First-principles data

Calculations on the (1 1 0) tetragonal VRh$_{2}$Ga surface (P4/mmm) (7.9 Å film) with DFT-PBEsol yield a near-Fermi-level density of states (DOS, window half-width ≈ 0.2 eV) of 0.823 states/eV per atom. With DFT-HSE06, we obtain for the (110) surface of ScZrRuCo (P4mm) (6.7 Å film) a near-Fermi-level density of states (DOS, window half-width ≈ 0.2 eV) of 0.475 states/eV per atom and a spin polarization near the Fermi level of -12.28 %. Calculations on the (0001) rhombohedral MnCo$_{3}$ surface (R-3m) (9.9 Å film) with DFT-PBEsol yield a near-Fermi-level density of states (DOS, window half-width ≈ 0.2 eV) of 1.607 states/eV per atom and a spin polarization near the Fermi level of 25.05 %. Calculations on the (11-20) rhombohedral PtFeO$_{2}$ surface (R-3m) (4.2 Å film) with DFT-HSE06 (remark: doubtful: the run may have ended in a false, metastable or unconverged electronic or spin state) yield a near-Fermi-level density of states (DOS, window half-width ≈ 0.2 eV) of 0.109 states/eV per atom, a spin polarization near the Fermi level of -36.75 % and a largest atomic spin magnetic moment of 3.675 μB. Calculations on the (1 0 0) monoclinic V$_{5}$Pd surface (C2/m) (17.7 Å film) with DFT-HSE06 yield a near-Fermi-level density of states (DOS, window half-width ≈ 0.2 eV) of 0.571 states/eV per atom. Calculations on a (100) film of Fe2CoPdNi2 (about 11 Å thick (on the ordered crystal's own axes)) with HSE12s yield a near-Fermi-level density of states (DOS, window half-width ≈ 0.2 eV) of 0.307 states/eV per atom, a spin polarization near the Fermi level of -21.91 % and a largest atomic spin magnetic moment of 3.514 μB. Calculations on the (1 1 0) orthorhombic BaPdZn$_{2}$ surface (Cmcm) (11.8 Å film) with DFT-r2SCAN yield a near-Fermi-level density of states (DOS, window half-width ≈ 0.2 eV) of 0.467 states/eV per atom. With DFT (LDA), we obtain for the (1 0 0) facet of tetragonal Zr$_{2}$Si (dizirconium silicide) (I4/mmm) (5.8 Å film) a near-Fermi-level density of states (DOS, window half-width ≈ 0.2 eV) of 1.137 states/eV per atom.